According to r²SCAN+rVV10 shifted to the HSE06 gap, Cl2 I1 La1 (P2$_1$/m) has a photon energy hν at the 1 per micron onset of direct absorption of 4.22 eV, a calculated absorption onset relative to the band gap of 0.14 eV, a photon energy hν at the 10 per micron onset of direct absorption of 4.45 eV, a direct absorption coefficient at 589 nm of 0.00 per μm and a theoretical maximum power conversion efficiency of a 0.5 μm thick solar cell from direct absorption of 0.0 %. At the r²SCAN shifted to the HSE06 gap level, Ge3 O9 Rb1 Ta1 (P-6c2) shows a photon energy hν at the 1 per micron onset of direct absorption of 5.84 eV, a calculated absorption onset relative to the band gap of 0.32 eV, a photon energy hν at the 10 per micron onset of direct absorption of 6.39 eV, a direct absorption coefficient at 589 nm of 0.00 per μm and a theoretical maximum power conversion efficiency of a 0.5 μm thick solar cell from direct absorption of 0.0 %.